| Crystal | Symmetry | Case | Theory | Remark | Result |
|---|---|---|---|---|---|
| HfZrFe4 | P-6m2 | - | DFT (r2SCAN) | - | net magnetic moment μ 1.16 Bohr magnetons per atom |
| D0a TaNi₃ | - | (1 0 0) face, 6.3 Å slab | DFT (PBEsol) | - | electronic density of states near the Fermi level (within about 0.2 eV) 0.450 states/eV per atom |
| tetragonal PtCuAl₄ | P4/mmm | neutral interstitial hydrogen, vs. pure elements, 24 atoms/cell | r²SCAN+rVV10 | doubtful: it includes the strain energy of another functional's geometry | energy of formation 0.43 eV |
| MgCdTe2 | P3m1 | (11-20) surface, 9.2 Å film | DFT (PBEsol) | - | VBM depth below vacuum 5.67 eV |